compound; system; functional; remark; log10 of the stability constant at 25 °C; ΔG° of reaction at 25 °C [kJ/mol]
reaction of [Ni(H₂O)₆]²⁺ with C₇H₆N₂ in water to give [Ni(C₇H₆N₂)(H₂O)₅]²⁺ and H₂O; ligand, in any protonation state: benzimidazole; ωB97M-V/SMD//B3LYP-D4 with 12 explicit outer waters; "this method missed its lab check; the method's mean absolute error on like measurements is 1.8 log units"; 4.6; -26.0